Simulation summary

With CCSD(T)//ωB97X-D3(BJ), we obtain for the gas-phase dissociation ZrCl4(NCMe) → ZrCl4 + MeCN (NCMe: acetonitrile) (remark: not checked against measurements) a BDE(0 K) of 0.73 eV.